Cu9Li5S9 (P3m1, trigonal) by DFT (PBEsol) → density 4.33 g cm⁻³, DOS(EF) 0.48 per eV per atom
TlNa3F6 (C2/m, monoclinic) by r2SCAN meta-GGA → density 4.15 g cm⁻³, formation energy with respect to competing phases 51 meV per atom, atomisation energy per atom 3.62 eV/atom